{"formula": "SrCaTiSnO6", "sg": "Pmm2", "xc": "rigid-ion Morse (force field)", "remark": "doubtful", "cell volume per atom [Å3/atom]": 12.5}
{"formula": "CoNi4Si10", "sg": "Immm", "xc": "DFT-PBE", "D(E) averaged from about 0.4 eV below to about 0.4 eV above EF [states/eV per atom]": 0.238}
{"formula": "Sc2RuFeO6", "sg": "R3", "xc": "DFT-PBE", "remark": "doubtful: the cells may be in different spin or electronic states, so their differences needn't come from the stated change", "magnetic moment [μB per atom]": 0.40}
{"formula": "ilmenite TiFeO3", "sg": "R-3", "case": "+1% biaxial strain in the (0001) plane", "xc": "PET-OMat-S (machine-learned potential)", "ΔE vs. the undeformed cell [meV atom⁻¹]": 2.179, "average in-plane stress (tensile positive) [GPa]": 3.178}
{"formula": "InSbSTe2", "case": "two-dimensional structure", "xc": "DFT-r2SCAN", "remark": "doubtful", "ionization energy [eV]": 5.78}
{"formula": "InAl2", "sg": "I4/mmm", "case": "external pressure of 4 GPa", "xc": "DFT-r2SCAN", "cell volume per atom [Å3/atom]": 18.2}
{"formula": "Sr2ZrTiO6", "sg": "P4/mmm", "xc": "MACE-MPA-0 (machine-learned potential)", "B0 [GPa]": 161}
{"formula": "NaTiNBr", "sg": "R3m", "xc": "DFT-PBE", "remark": "doubtful: it includes the strain energy of another functional's geometry", "formation enthalpy [eV/atom]": -1.00}